Computed values

indium gallium aluminum nitride In3GaAl2N6 in Pm, ordered Pm structure with 38% unlike-atom pairs / PET-MAD-S 1.6 (machine-learned potential) / total energy with respect to the Pm configuration with 50% unlike-atom pairs -0.179 meV per atom
Ga3Al5N8 in P1, P1 order with 50% unlike pairs / SevenNet-0+D3(BJ) (machine-learned potential) / total energy with respect to the Pm configuration with 50% unlike-atom pairs -4.356 meV per atom